Computed values

At the PBE level, Sn3SiO8 in P3m1 shows a mh* (harmonic average over directions) of 3.028 m_0.
At the PBEsol level, Y2GeSiO7 in C2/m (-2% uniaxial strain along [100]) (remark: doubtful) shows a mh* (harmonic average over directions) of 3.211 m_0.
At the PBE level, strontium scandium zirconium oxide (SrSc2ZrO6) in P2_1/c shows a mh* (harmonic average over directions) of 2.477 m_0.
At the r2SCAN level, β-NaS (at 6 GPa) (remark: doubtful) shows a mh* (harmonic average over directions) of 0.920 m_0.